{"compound": "clean (111) surface of iridium", "system": "surface Ir atom (bonded to H and 9 Ir; 0.1 Å above the adsorbate-free surface's top heavy atom) beside reacted HBr (split into Br (on Ir) and H (on Ir)), coverage 0.98 per nm²", "method": "PBEsol ΔSCF on r2SCAN+rVV10 geometries", "remark": "other products may be lower", "core-level Ir 4f7/2 binding energy (from the Fermi level, calibrated to one measured line) [eV]": 60.51, "core-level Ir 4f7/2 binding-energy shift (relative to the substrate's own line) [eV]": -0.30}